DFT results

r²SCAN + transition-state theory with r²SCAN vibrations gives AuAl (space group P2_1/m) (0.2 at.% Al-rich, unit cell with β = 92°) (remark: this method missed its lab check on diffusion in compounds; a lower path may exist) a Arrhenius activation energy at 300 °C of the net-transport (not tracer) diffusivity of Au (across (001)) of 1.63 eV, a log10 of the net-transport (not tracer) diffusivity of Au in cm²/s at 100 °C (across (001)) of -24.4, a log10 of the net-transport (not tracer) diffusivity of Au in cm²/s at 300 °C (across (001)) of -16.9, a log10 of the net-transport (not tracer) diffusivity of Au in cm²/s at 400 °C (across (001)) of -14.7, an Au diffusivity prefactor across (001) (net transport, not tracer) of 0.003 cm²/s and an activation volume of the net-transport (not tracer) diffusivity of Au (across (001)) of 0.84 atomic volumes.